DFT results

## Al2GaIn3N6 (Cm, #8), +2% biaxial strain in the (100) plane, other dimensions held
DFT (PBE) results
hole effective mass m_h* harmonically averaged over directions: 0.308 m_e
strain energy: 10.68 meV per atom
average of the two in-plane principal stresses (tension taken as positive): 6.310 GPa

## ordered MnS0.5Se0.5 (C2/m, #12), +1.6% uniaxial strain along [001]
DFT (PBEsol) results
remark: doubtful: the gap is so narrow that the bands may be inverted
hole effective mass m_h* harmonically averaged over directions: 0.195 m_e

## Al2ZnP2I2 (C2, #5), -2% biaxial strain in the (001) plane
DFT (PBE) results
hole effective mass m_h* harmonically averaged over directions: 0.704 m_e
strain energy: 5.568 meV per atom
average of the two in-plane principal stresses (tension taken as positive): -1.556 GPa

## InAlO3 (R-3c)
DFT (PBE) results
hole effective mass m_h* harmonically averaged over directions: 1.804 m_e

## BeCd4Zn3Te8 (Pm), -2% biaxial strain in the (100) plane
DFT-LDA results
hole effective mass m_h* harmonically averaged over directions: 0.230 m_e
strain energy: 6.207 meV per atom
average of the two in-plane principal stresses (tension taken as positive): -1.733 GPa

## MoS2, sheet, +1.5% biaxial strain in its plane
DFT (PBE) results
hole effective mass m_h* harmonically averaged over directions: 2.223 m_e
strain energy: 6.405 meV per atom
average in-plane stress σ_2D (+ tensile, − compressive): 2.341 N/m

## Y2LuScO6 (P-6m2)
DFT (PBEsol) results
hole effective mass m_h* harmonically averaged over directions: 1.035 m_e
Voigt–Reuss–Hill shear modulus: 68.11 GPa
Hill Young's modulus E_H: 178.3 GPa
elastic tensor component C11: 259.8 GPa
elastic tensor component C12: 140.8 GPa

## Cs2SiCl2F4 (I4/mmm, #139), -1% biaxial strain in the (110) plane
DFT (r2SCAN) results
hole effective mass m_h* harmonically averaged over directions: 2.194 m_e
strain energy: 0.603 meV per atom
average of the two in-plane principal stresses (tension taken as positive): -0.229 GPa